DFT results

Crystal	Method	Remark	First-neighbor distance to Mg at the foot of the step [Å]	Absolute Hirshfeld spin magnetic moment at the base of the step [μB]
Ag/Mg(0001) (single adatom, B step, triangular microfacet)	r²SCAN+rVV10	the adatom is metastable, as it's lower once it enters or rearranges the surface	2.62	0.00